First-principles data

## MgAgCl3 (space group P21/m)
r²SCAN results
energy relative to the R-3 structure: 12.49 meV/atom